1. ScHfNi(001) slab [Pnma, No. 62], 15.3 Å thick film: hybrid DFT (HSE06) workfunction 2.92 eV
2. LaRhNiGa2 [P4/nmm], (100) surface, 4.3 Å film: DFT-PBEsol workfunction 2.78 eV
3. HfNbAu [P4/nmm], (100) surface, 5.1 Å film: hybrid DFT (HSE06) workfunction 3.72 eV
4. HfAgCuIn, (110) film, thickness ≈ 14 Å: DFT-PBEsol workfunction 4.41 eV
5. CoMoAs$_{2}$(10$\bar{1}$0) slab [P6$_{3}$/mmc, No. 194], 8.9 Å thick film: r²SCAN+rVV10 workfunction 4.90 eV
6. Pd$_{3}$CuZn(110) slab [Cmcm, No. 63], 7.9 Å thick film: HSE12s workfunction 4.59 eV
7. LaHf$_{2}$Ir$_{2}$(100) slab [I4/mmm, No. 139], 4.5 Å thick film: mTASK workfunction 2.91 eV
8. MgZnIn, (11-20) film, approximately 9 Å thick, with Tl on the outermost In sites: WC workfunction 3.80 eV
9. Sr$_{2}$NiH$_{5}$(100) slab [I4mm, No. 107], 7.8 Å thick film: SOGGA workfunction 2.34 eV
10. Lu2Cu2In [P4/mbm], (100) surface, 10.9 Å film: BEEF-vdW workfunction 3.50 eV
11. La$_{2}$Al$_{2}$Se, (11-20) film, roughly 9 angstroms thick, using the ordered phase's crystallographic axes: HISS (remark: doubtful: this k-mesh is coarse for a metal) workfunction 3.58 eV
12. BaZn$_{2}$InSn, (100) film, ~9 Å thick, indexed on the ordered crystal's axes, outermost In replaced by Ga: hybrid DFT (HSE06) workfunction 3.45 eV
13. Sc3Hf2N4 [C2/m], (001) surface, 20.2 Å film: vdW-DF2 workfunction 4.03 eV
14. TaPd$_{3}$, (10-10) film, approximately 14 Å in thickness, {10-10}-oriented in the parent hexagonal frame, platinum in place of the outermost palladium: WC workfunction 5.10 eV
15. Y$_{2}$Pt$_{2}$In(100) slab [P4/mbm, No. 127], 3.8 Å thick film: DFT (r2SCAN) workfunction 2.79 eV
16. V$_{4}$W$_{3}$(001) slab [I4/mmm, No. 139], 10.6 Å thick film: hybrid DFT (HSE06) workfunction 4.23 eV
17. LaRhSn$_{2}$(001) slab [Cmcm, No. 63], 4.6 Å thick film: hybrid DFT (HSE06) workfunction 3.99 eV
18. Cr$_{2}$RhN(11$\bar{2}$0) slab [R3m, No. 160], 8.0 Å thick film: hybrid DFT (HSE06) workfunction 4.21 eV
19. TiAuZn$_{2}$(110) slab [F$\bar{4}$3m, No. 216], 11.0 Å thick film: rev-vdW-DF2 workfunction 4.71 eV
20. La2ScAg [P4mm], (110) surface, 5.0 Å film: DFT-PBEsol workfunction 3.07 eV
21. Ti$_{5}$MoMn$_{6}$, (001) film, around 12 Å thick, {110} surface in the parent cubic setting, substitutional Nb on the outermost Ti sites: DFT-PBEsol workfunction 4.63 eV
22. MgNbCo$_{2}$, (110) film, approximately 9 Å thick, with Rh on the outermost Co sites: DFT-PBEsol workfunction 4.31 eV
23. RhZn(110) slab [Pm$\bar{3}$m, No. 221], 18.9 Å thick film: DFT (r2SCAN) workfunction 4.84 eV
24. Ta$_{6}$WMo$_{5}$(001) slab [Immm, No. 71], 20.3 Å thick film: BEEF-vdW workfunction 4.78 eV